First-principles data

chalcopyrite MgSnP2 was studied in HSE06@PBE, where its calculated E_g^dir equals 1.901 eV. ordered Mg0.5Zn0.5Se (Cm, monoclinic) was studied in DFT (PBEsol), where its calculated E_g^dir equals 1.759 eV. cubic LaAlO3 (Pm-3m, cubic) (-2% uniaxial strain along [001]) was studied in GW (G0W0 from PBE), where its calculated E_g^dir equals 4.593 eV. Measurements on unstrained LaAlO3 (perovskite, R-3c) find a band gap of 5.6 eV. As2 Ge2 Te5 (P-3m1, trigonal) (-2.4% biaxial strain in the (0001) plane) was studied in HSE06@PBE, where its calculated E_g^dir equals 0.563 eV. MgCd3Zn3Se7 (R3m) (+4.5% biaxial strain in the (0001) plane) was studied in DFT (LDA), where its calculated E_g^dir equals 0.746 eV. Within HSEsol, a nanosheet of ordered Ge0.5Sn0.5S0.5Se1.5 (on the lattice of TiSnSSe3) (remark: doubtful: the step to a band edge, which was taken from another method's bands, may not hold here) is found to have a calculated E_g^dir of 1.009 eV. Be3 Hg1 S2 Se2 (Pmm2, orthorhombic) was studied in HSE06@PBE, where its calculated E_g^dir equals 2.410 eV. Within PBE0@PBE, a nanosheet of Bi1 In1 Se2 Te1 (-1% biaxial strain in its plane) is found to have a calculated E_g^dir of 2.424 eV.